Crystal  Symmetry  Method  Valence-band spin splitting Δv [meV]  Valence-band spin-splitting constant [eV Å]  Energy separation of the spin-split conduction bands [meV]
Zr2I5Cl  Amm2  r2SCAN + SOC  0.00  0.10  0.00